DFT results

1. aqueous half-reaction [NiF3(H2O)3] + e⁻ ⇌ [NiF3(H2O)3]⁻: r²SCAN-D4/SMD//B3LYP-D4 with no outer waters and a literature proton hydration energy (remark: the same calculation in ωB97M-V/SMD missed its lab check; the method's mean absolute error on like measurements is 0.26 V) standard redox potential (vs. SHE) 1.13 V
2. bare C54-TiSi2(001), tricarbonyl(1,3-cyclohexadiene)ruthenium adsorbed, 1.57 nm² cell: transition-state theory on r²SCAN+rVV10 (remark: not checked against measurements; includes a rearrangement of the surface; the adsorbed molecule has a nearly broken bond; the slab has a lower form) Arrhenius E_des for intact molecular desorption at 250 °C 3.21 eV, log10 A (s⁻¹), molecular desorption, 250 °C 21.6, log10[k_des,mol (s⁻¹)] at 150 °C -16.6, log10[k_des,mol (s⁻¹)] at 250 °C -9.3, log10[k_des,mol (s⁻¹)] at 350 °C -4.4, log10[k_des,mol (s⁻¹)] at 450 °C -0.8